Ir2Mn2LaAs12 [C2/m, monoclinic] | hybrid DFT (HSE06) | largest on-site spin moment: 1.486 Bohr magnetons